Computed values

rearranged form of amorphous SiO2 with F, recoil ejection of O from the surface, 1.45 nm² slab at 0 K, O launched along the outward normal from 0.80 Å below the top atom, 2 bonds to substrate Si | r2SCAN molecular dynamics (remark: not checked against measurements; a learned potential made the glass; from the kinematics of one elastic head-on hit from behind, so not a sputtering threshold) | minimum He ion energy to give the threshold recoil 17.0 eV | minimum Ne ion energy to give the threshold recoil 11.0 eV | minimum Ar ion energy to give the threshold recoil 13.3 eV | minimum Kr ion energy to give the threshold recoil 20.2 eV | minimum Xe ion energy to give the threshold recoil 28.1 eV | minimum electron energy to give the threshold recoil 74.1 keV
low-density amorphous structure of InGaZnO4 at 5.53 grams per cubic centimetre, nearest metal to an H on metal at an O vacancy holding two H (charge 0) | r2SCAN (remark: such values missed their lab check, which had only other elements; a learned potential made the glass; some sites aren't minima in HSE06) | size of the quadrupole coupling C_Q of ¹¹⁵In (mean over 6 sites where that is In) 388 MHz | size of the quadrupole coupling C_Q of ¹¹⁵In (lowest of 6 sites where that is In) 107 MHz | size of the quadrupole coupling C_Q of ¹¹⁵In (highest of 6 sites where that is In) 612 MHz | scatter (1σ) of the size of the quadrupole coupling C_Q of ¹¹⁵In (over 6 sites where that is In) 207 MHz
bare (010) β-Ga2O3, C atom (in C5H7O2; bonded to O and 2 C; one of 2 alike) of reacted acetylacetone (enol) (split into C5H7O2 (on Ga) and H (on O)), θ = 0.73 nm⁻² | HSE06 ΔSCF on r2SCAN+rVV10 geometries (remark: its lab check passed, but had no case like this; the surface is metastable, as it has a lower form; other products may be lower; less sure, as electrons probably drifted into a level that the hole pulls down) | core-level C 1s binding energy (from the vacuum level of the adsorbate-free surface, calibrated to one measured line) 293.58 eV
isolated slab with 2 metal-atom layers built from bulk Fm-3m HfO2 in the (111) orientation, adsorbate-free | r2SCAN+rVV10 (remark: not checked against measurements) | mean bond length in cation layer 1 (counted from the surface, mean of both faces) 2.173 Å
aqueous conversion of [Zr(C2H4NO2)(OH)3(H2O)] (distorted octahedral, singlet, ligand bound by 1 O on N and 1 carbonyl O, protonated at amide N) to [Zr(C2H4NO2)(OH)3] (trigonal bipyramidal, singlet, ligand bound by 1 O on N and 1 carbonyl O, protonated at amide N), balanced by liquid water; ligand, in any protonation state: acetohydroxamate | LC-ωPBE-D3(BJ)/SMD//B3LYP-D4 with no outer waters (remark: not checked against measurements) | standard Gibbs energy change at 25 °C 11.7 kJ/mol
isolated Cu⁰–Kr⁰ atom pair, lowest electronic state found, relative to the separated-atom limit | scalar-relativistic r2SCAN (remark: not checked against measurements) | interaction energy (0.25 Å apart) 10610.5 eV | interaction energy (0.3 Å apart) 6968.1 eV | interaction energy (0.35 Å apart) 4607.8 eV | interaction energy (0.4 Å apart) 3187.2 eV | interaction energy (0.45 Å apart) 2291.1 eV | interaction energy (0.5 Å apart) 1671.6 eV
Ru(chd) adsorbed on Ru(10-15), chd: 1,3-cyclohexadiene | r2SCAN+rVV10//rev-vdW-DF2 (remark: the same calculation in rev-vdW-DF2 missed its lab check) | formation energy (against Ru(s), CH4(g) and H2(g)) 4.31 eV
bare Cu(111), reaction [C5H4N]* + Hf(NEtMe)4 → NEtMe* + [C5H4N]Hf(NEtMe)3* (Hf(NEtMe)4 = tetrakis(ethylmethylamido)hafnium) at a full inhibitor layer of pyridine (bound by pyridine → C5H4N* + ½ H2; 4.7 per nm²), less one molecule per cell,, 1.48 nm² cell | optB88-vdW//r2SCAN+rVV10 (remark: not checked against measurements; a surface atom is drawn up, over an unknown barrier; from a constrained structure, not a true saddle) | transition-state energy (relative to the separated reactants) 1.44 eV | activation barrier (from the adsorbed state) 2.75 eV
reaction Nb(SH)4(g) + e⁻ → Nb(SH)3(g) + SH⁻(g) | r2SCAN-D4//ωB97X-D3(BJ) (remark: not checked against measurements) | thermochemical threshold energy at 0 K 1.31 eV
H-covered 4H-SiC(0001) with bilayer steps, apart from the reacting sites, reaction SiH3* + H* → SiH2* + H2(g) (elimination from an adsorbed fragment; the group's H leaves with the other site's H, and its Si atom bonds to that site) at an atom of a step's edge and the lower terrace's nearest (C-SiH3 and Si-H), surface cell area 2.62 nm² | HSE06-D3(BJ)//r2SCAN+rVV10 (remark: not checked against measurements) | reaction energy (to the separated products) 0.71 eV | reaction energy (to the adsorbed products, before desorption) 0.65 eV | desorption energy of the gaseous product 0.06 eV
B2 PdIn, r2SCAN lattice parameters and atomic positions | HSE06 | product ρλ of resistivity and mean free path (constant mean free path) 9.10 ×10⁻¹⁶ Ω m²
gas-phase dissociative electron attachment e⁻ + AlMeCl → AlMe + Cl⁻ | PBE0-D3(BJ)//ωB97X-D3(BJ) (remark: not checked against measurements) | thermochemical threshold energy at 0 K 0.21 eV
alpha-Al2O3, W_i, charge +1, spin 1/2, about Ci symmetry, nucleus: Al with 6 O at 1.83 to 2.01 Å, 2.86 Å from the atom with the most spin, mean of 2 alike | PBEsol on HSE06 geometries (remark: the sign means little, as η is near 1) | quadrupole coupling eQVzz/h of ²⁷Al -2.85 MHz
amorphous phase of In-Ga-Zn-O with 5:1:3 cation stoichiometry, O atom (bonded to 3 In; 3.09 Å from the defect) at interstitial H (charge +1; as a hydroxyl; nearest metals In at 2.5 Å, In at 2.5 Å, In at 3.0 Å, In at 3.0 Å and In at 3.0 Å) | r2SCAN (remark: such values missed their lab check; a learned potential made the glass) | quadrupole coupling C_Q of ¹⁷O 6.32 MHz | field-gradient asymmetry η 0.46
defect-pyrochlore polymorph of PbHfO3, under stress-free conditions | r2SCAN+rVV10 (remark: not checked against measurements; the defect-pyrochlore cell's phonons weren't tested) | energy relative to the perovskite phase 661.9 meV per formula unit
cluster of 3 Ta atoms on adsorbate-free Si(100) in the p(2×2) buckled-dimer reconstruction | r2SCAN+rVV10 (remark: this method missed its lab check; reactions weren't searched for, so a lower one may exist) | energy of a form that breaks surface bonds, relative to the lowest intact form -0.42 eV
ZrF4 (amorphous), reaction Zr* + 4 F* + 2 Hhfac(g) → Zr vacancy + ZrF2(hfac)2(g) + 2 HF(g) at a top Zr atom (originally bonded to 6 F), surface unit cell of 1.39 nm² | RPBE//r2SCAN+rVV10 (remark: r2SCAN+rVV10 missed its lab check on which materials etch; one site of one small amorphous model) | overall reaction energy per atom removed 1.76 eV
solution equilibrium Cl^- + [Rh(H2O)6]^3+ <=> [RhCl(H2O)5]^2+ + H2O with water as the solvent | ωB97M-V/SMD//B3LYP-D4 with 12 explicit outer waters (remark: this method missed its lab check; the method's mean absolute error on like measurements is 1.8 log units) | log10 of the binding constant at 25 °C 2.6 | standard Gibbs energy of reaction at 25 °C -15.1 kJ/mol
bare W(110) surface, reaction MoCl5 → MoCl4* + Cl* at a full inhibitor layer of thiophene (bound by thiophene → C4H4S*; 2.7 per nm²), 1.48 nm² surface unit cell | optB88-vdW//r2SCAN+rVV10 (remark: not checked against measurements; from a constrained structure, not a true saddle; the adsorbed precursor is ionized, so this holds only at about one per cell) | activation barrier (from the adsorbed state) 0.88 eV